Simulation summary

rev-vdW-DF2 predicts that SiH3SiH2 adsorbed on Si/Ti-terminated Ti5Si3(0001) (remark: this method missed its lab check; the program warned about an electronic state) has a ΔE_form (ref. SiH4(g) and H2(g)) of -2.50 eV.
r2SCAN-D4/SMD//B3LYP-D4 predicts that Sc–N bond cleavage in ScF2(H2O)-NHSc(OH)2(H2O) (a cluster model of ScN) by OH⁻ in aqueous solution (3 extra explicit H2O, [etchant] = 1 M, hydrolysis pathway) (remark: this method missed its lab check; the change with temperature is unreliable; the metal has fewer neighbors than in many solids, so may react far more easily than its film; the metal may hold too few waters; ωB97M-V's barriers on metals are below measured ones; forms with a further bridge, which can be much lower, were left out) has a base-10 logarithm of the per-bond Eyring rate in s⁻¹ at 80 °C and an etchant concentration of 1 mol L⁻¹ of 6.5.
rev-vdW-DF2 predicts that the Rh–acac bond scission Rh(acac)* → Rh* + acac* on the (100) surface of rhodium (acac: acetylacetonate) (remark: this method puts whole depositions too far uphill) has a ΔE_rxn (species adsorbed separately) of 0.09 eV.
r2SCAN+rVV10 predicts that non-polar orthorhombic (Pbcn) HfO2 with Mg on 3.12% of the cation sites, compensating vacancies on 1.56% of the O sites and uncompensated vacancies on 1.56% of the O sites (zero pressure, one Hf31MgO62 SQS) (remark: not checked against measurements) has an E − E_Pca2_1 of 87.7 meV per formula unit.
r2SCAN with half a core hole gives a hydroxyl's O at interstitial H (charge +1) in amorphous In-Ga-Zn oxide (In:Ga:Zn = 2:3:1) (remark: such values missed their lab check; a learned potential made the glass; some sites aren't minima in HSE06; some sites include a lasting rearrangement of the glass) a ⟨E_onset⟩ of the O K edge (mean of 34 sites, σ_abs = 0.25 Mb, broadening 1 eV, aligned to exp. ZnO peak) of 533.76 eV, a lower end of the range of oxygen K-edge onsets across 34 sites (defined at 0.25 Mb, 1 eV spectral broadening, energy axis calibrated with the measured ZnO peak) of 532.84 eV, a max E_onset of the O K edge (34 sites, σ_abs = 0.25 Mb, broadening 1 eV, aligned to exp. ZnO peak) of 535.07 eV, an O K-edge NEXAFS onset scatter (1σ, N = 34 sites) of 0.54 eV, an arithmetic mean of the oxygen K-edge onsets of the 4 sites whose bonding environment is 2 Ga (defined at 0.25 Mb, 1 eV spectral broadening, energy axis calibrated with the measured ZnO peak) of 534.32 eV and a site-averaged oxygen K-edge X-ray absorption onset for the 3 atoms bound to 2 indium and 1 zinc (taken at 0.25 Mb after 1 eV broadening and calibration to the experimental peak of ZnO) of 533.02 eV.
HSE06 + transition-state theory with a kT/h prefactor gives a regular Si-O bond near the interface of amorphous Al2O3 on amorphous SiO2 (0.4 Å into the amorphous Al2O3 from interface 1, total charge 0, reaction: Si-O + H2O → Si-OH + H-O) (remark: one path at one site in one model; not checked against measurements) a log10 of the reverse-reaction rate per second with zero-point vibrational energy correction, 125 °C of -11.3 and a log10 of the reverse-reaction rate per second with zero-point vibrational energy correction, 400 °C of -1.2.
r2SCAN+rVV10//rev-vdW-DF2 gives breakdown of CHN(C)CHCHN already adsorbed on Co/Si-terminated CoSi2(110) into CHCHN* and CHNC* (remark: the same calculation in rev-vdW-DF2 missed its lab check; the surface itself rearranges; the barrier may be far too high, as the path may not begin at the reactant's lowest pose) an E_a from the adsorbed reactant of 0.76 eV.
harmonic transition-state theory on r2SCAN+rVV10//rev-vdW-DF2 predicts that the reaction H2* → 2 H* on Ni-terminated δ-Ni2Si(100) (axes b < a < c) precovered with 2.9 PF3 per nm² (1.05 nm² cell) (remark: the same calculation in rev-vdW-DF2 missed its lab check on clean surfaces' barriers) has a log10 of the forward rate coefficient in s⁻¹ at 200 °C of 10.0, a log10 of the forward rate coefficient in s⁻¹ at 300 °C of 10.6, a log10 of the forward rate coefficient in s⁻¹ at 400 °C of 11.0, a log10(k_rev/s⁻¹) at 300 °C, per site at unit coverages of 10.1 and a log10 of the reactive sticking probability at 300 °C, assuming no blocking by the layer of 0.0.